{"compound": "monoclinic ordered Hf0.5Zr0.5O2", "space_group": "Pc", "system": "Si–Al complex (SiHf–AlHf), ordered alloy", "method": "r2SCAN", "remark": "the host may rearrange around Al_Hf–Si_Hf(+1)", "trap level E_t − E_v (0/+1) [eV]": 0.22}
{"compound": "tetragonal BiIn2Se4", "space_group": "P4/nnc", "system": "interstitial H atom (H_i), at the chemical potential limit most favorable to the defect", "method": "r²SCAN+rVV10 with HSE06 band edges", "formation energy (charge +1, Fermi level at VBM) [eV]": 0.39, "formation energy (charge 0, Fermi level at VBM) [eV]": 1.64, "formation energy (charge -1, Fermi level at VBM) [eV]": 3.34}
{"compound": "LaS2", "space_group": "Pnma", "system": "Br on S's site, site 4c at 0.39 0.25 0.14, in the growth that favours it most", "method": "r²SCAN with HSE06 band edges", "formation energy with the Fermi level at midgap [eV]": 0.55}
{"compound": "monoclinic Bi4MnS7", "space_group": "C2/m", "system": "(3 1 -1) surface plane, top layer S, then Bi, from the bulk band edges", "method": "HSE06", "EA [eV]": 3.73}
{"compound": "chalcopyrite ZnSiP2", "space_group": "I-42d", "method": "r2SCAN", "calculated bandgap [eV]": 1.55, "measured": "band gap = 2.07 eV (chalcopyrite)"}
{"compound": "Ga0.933Mo0.067As", "space_group": "F-43m", "system": "random alloy", "method": "r2SCAN", "heat of formation [eV per atom]": -0.36}
{"compound": "tetragonal Hf2Ag", "space_group": "I4/mmm", "system": "dilute-limit As incorporation", "method": "r2SCAN", "remark": "it replaces Ag; with a chemical potential of -0.32 eV for the replaced atom", "impurity solution energy relative to its pure element [eV]": -1.55}
{"compound": "orthorhombic Zn2VN3", "space_group": "Cmc2_1", "system": "vacancy on the vanadium sublattice (v_V), Δμ from equilibrium with the host's decomposition products", "method": "r²SCAN with HSE06 band edges", "formation energy (charge -4, Fermi level at VBM) [eV]": 15.07}
{"compound": "monoclinic V2P5O16", "space_group": "P2/c", "system": "(0 0 1) surface plane, top layer O, then PO", "method": "r2SCAN", "surface energy γ [J m⁻²]": 0.76}
{"compound": "hexagonal BaTiO3", "system": "native O interstitial (O_i), at the chemical potential limit most favorable to the defect", "method": "r²SCAN with HSE06 band edges", "remark": "further charges may be stable; The perfect crystal gains by a distortion that a defect or a carrier set off in another calculation, so it is probably unstable at 0 K, and these numbers are for the undistorted form", "formation energy with the Fermi level at midgap [eV]": 2.77}
{"compound": "monoclinic CaCuP2O7", "space_group": "P2_1/c", "system": "(1 0 0) surface plane, top layer Ca, then O, from the bulk band edges", "method": "HSE06", "ionization energy [eV]": 6.68}
{"compound": "monoclinic Mg2ZnS3", "space_group": "Cc", "system": "interstitial H atom (H_i)", "method": "DD-RSH-CAM", "trap level E_t − E_v (-1/+1) [eV]": 3.01, "trap depth E_c − E_t (-1/+1) [eV]": 2.04}
{"compound": "hexagonal TiB2", "system": "(10-11) surface plane, top layer B, then Ti", "method": "r2SCAN", "isotropic part of the surface stress tensor (positive for tension) [N/m]": 2.4}
{"compound": "half-Heusler ThPtSn", "system": "(1 1 1) surface plane, top layer Th, then Pt, from the bulk band edges", "method": "r2SCAN", "EA [eV]": 1.71}
{"compound": "tetragonal Pt5AgSi", "space_group": "P4/mmm", "system": "(0 0 1) surface plane, top layer PtAg, then 2 Pt and, on the other side, top layer 2 Pt, then Si", "method": "r2SCAN", "average surface formation energy [J m⁻²]": 1.59, "average of the principal surface stresses (mean of both faces, tension positive) [N/m]": 3.6}
{"compound": "monoclinic Li3Cu2O4", "space_group": "C2/m", "system": "neutral vacancy on the O sublattice (VO), O-rich chemical potentials, position 4i, (x, y, z) = (0.44, 0, 0.16)", "method": "r2SCAN", "remark": "Another defect let the crystal relax to a form that is 2 meV per atom lower, so the crystal may be unstable, though in a metal so small a gain may come from the sampling of k-points", "defect formation enthalpy ΔH_f [eV]": 2.33}
{"compound": "monoclinic Ge(SeO3)2", "space_group": "P2_1/c", "system": "substitutional Ga impurity at the Ge site (GaGe)", "method": "r²SCAN with HSE06 band edges", "number of unpaired electrons per defect of charge +2": 1, "number of unpaired electrons per defect of charge +1": 0.00, "number of unpaired electrons per defect of charge 0": 1, "number of unpaired electrons per defect of charge -1": 0.00}
{"compound": "orthorhombic Zn3WN4", "space_group": "Pmn2_1", "system": "substitutional Al impurity at the Zn site (AlZn), crystallographic site 4b, atomic coordinates (0.25, 0.33, 0.5)", "method": "r²SCAN with HSE06 band edges", "remark": "further charges may be stable", "E_ZPL (hole capture, initial charge 0) [eV]": 3.31, "Franck–Condon shift for hole capture at charge 0 [eV]": 0.43, "mean energy of the phonons coupled to hole capture by a centre of charge 0 [meV]": 89, "HR factor S, lower limit (h⁺ capture, charge state 0)": 4.8, "classical hole capture barrier (q = 0) [eV]": 4.83, "vertical emission energy for radiative hole capture by the 0 state [eV]": 2.88}
{"compound": "delafossite LaCuO2", "space_group": "R-3m", "system": "vacancy on the Cu sublattice (VCu), at the chemical potential limit most favorable to the defect", "method": "r²SCAN with HSE06 band edges", "remark": "further charges may be stable", "formation energy with the Fermi level at midgap [eV]": 0.79}
{"compound": "orthorhombic NaRhZrO4", "space_group": "Imma", "system": "Rh-on-Na antisite (RhNa)", "method": "r²SCAN with HSE06 band edges", "remark": "further charges may be stable", "free-to-bound emission linewidth at room temperature (hole capture in charge state 0) [eV]": 0.50}
{"compound": "monoclinic Sc2Se3", "space_group": "C2/m", "system": "substitutional Al impurity at the Sc site (AlSc), at (0, 0, 0) on Wyckoff site 2a, growth optimized to form this defect", "method": "r²SCAN with HSE06 band edges", "formation energy (charge 0, Fermi level at VBM) [eV]": 0.52}
{"compound": "orthorhombic Ca3Ir3Zn", "space_group": "Cmcm", "system": "(0 0 1) surface plane, top layer a half layer of Zn, then Ir", "method": "r2SCAN", "surface energy γ [J m⁻²]": 1.39}
{"compound": "θ-Al2O3", "system": "vacancy-assisted diffusion of substitutional Sn on Al sites, q=-2", "method": "RPA+ on HSE06's orbitals", "remark": "The r2SCAN search in the smaller supercell gave a path whose top lies 0.3 eV above this path's highest saddle in that same cell; this method missed its lab check", "migration barrier along [0 1 0] [eV]": 2.72}
{"compound": "zinc-blende Ge0.5Si0.5", "space_group": "F-43m", "system": "interstitial N atom (N_i), at the chemical potential limit most favorable to the defect", "method": "r²SCAN with HSE06 band edges", "formation energy with the Fermi level at midgap [eV]": 3.71}
{"compound": "orthorhombic SrCu4S3", "space_group": "Cmcm", "system": "(1 0 0) surface plane, top layer SrCu4S3, then SrCu4S3", "method": "r2SCAN", "shift of the outer Sr atoms toward the vacuum, relative to the slab midplane [Å]": -0.02}
{"compound": "Ca2SiB2O7", "space_group": "P-421m", "system": "P on Si's site, in the growth that favours it most", "method": "r²SCAN with HSE06 band edges", "formation energy (charge +1, Fermi level at VBM) [eV]": -2.76, "formation energy (charge 0, Fermi level at VBM) [eV]": 3.44, "formation energy (charge -1, Fermi level at VBM) [eV]": 8.31, "formation energy (charge -2, Fermi level at VBM) [eV]": 15.11, "formation energy (charge -3, Fermi level at VBM) [eV]": 21.92}
{"compound": "Cu2O", "space_group": "Pn-3m", "system": "Cl on O's site next to Mg on Cu's site", "method": "HSE06", "remark": "Cl_O–Mg_Cu can rearrange into a lower defect; shallow levels aren't counted", "maximum stable charge [e]": 2, "lowest stable charge state q_min [e]": -1}
{"compound": "tetragonal BaScAs", "space_group": "P4/nmm", "method": "r²SCAN+rVV10", "exfoliation energy per unit area [meV/Å^2]": 41.5, "energy cost per atom of exfoliating a layer [meV/atom]": 131, "monolayer DOS at E_F [per eV per atom]": 0.53, "monolayer WF [eV]": 2.74, "net moment μ_net of the free-standing layer [μB per formula unit]": 0.09}
{"compound": "hexagonal Hf", "space_group": "P6_3/mmc", "system": "(10-12) surface plane, top layer Hf, then 2 Hf", "method": "r2SCAN", "isotropic part of the surface stress tensor (positive for tension) [N/m]": 1.4}
{"compound": "ZrSb", "space_group": "P213", "system": "(100) surface, ending in ZrSb over ZrSb", "method": "r2SCAN", "surface energy γ [J m⁻²]": 1.08}
{"compound": "Heusler ScPd2Sn", "system": "(1 1 1) surface plane, top layer a half layer of Sn, then Pd", "method": "r2SCAN", "isotropic part of the surface stress tensor (positive for tension) [N/m]": 1.5}
{"compound": "monoclinic Ba2Bi2O2S3", "space_group": "C2/m", "system": "(0 1 0) surface plane, top layer S (out of Ba2Bi2O2S3), then Ba2Bi2O2S2 (out of Ba2Bi2O2S3) and Ba2Bi2O2S3", "method": "r²SCAN+rVV10", "surface energy γ [J m⁻²]": 0.69}